Simulation summary

PBEsol on HSE06 geometries predicts that an O self-interstitial (O_i) in monoclinic zirconium dioxide (#14) (charge -1, spin 1/2, about C1 symmetry, nucleus: Zr with 8 O at 2.08 to 2.33 Å, 2.11 Å from the atom with the most spin) (remark: this charge is never the stable one; the isotropic part is numerically unsure by about 3 MHz; the isotropic part lacks core polarization) has an isotropic ⁹¹Zr hyperfine coupling a of 12.0 MHz.